Calculations on orthorhombic Cu₂Ni₂InSb (Imm2) (superlattice period 1 + 1) with vdW-DF-cx yield a N(E) within ~0.4 eV of E_F of 0.685 states/eV per atom. With hybrid DFT (HSE06), we obtain for rhombohedral Rh₂PtTi₄ (R3̄m) a N(E) within ~0.4 eV of E_F of 0.762 states/eV per atom.